DFT results

At the LAK level, Au3 Bi1 In1 in P3m1, No. 156 (remark: doubtful: it includes the strain energy of another functional's geometry) shows a formation energy of 0.01 eV atom⁻¹.
According to PBEsol+DMFT, Co4 Fe8 Ge3 Pb1 in P-43m, No. 215 has a largest lasting magnetic moment of any d shell in the paramagnetic regime of 2.528 Bohr magnetons and a largest equal-time local magnetic moment of any d shell of 2.729 Bohr magnetons.
According to mBEEF, Pt2 Sc1 Zn1 in Fm-3m, No. 225 has a volume of 15.7 Å^3/atom.
According to SevenNet-l3i5 (machine-learned potential), infinite-layer CaCoO2 in P4/mmm, No. 123 (at 4 GPa) has a volume of 11.7 Å^3/atom.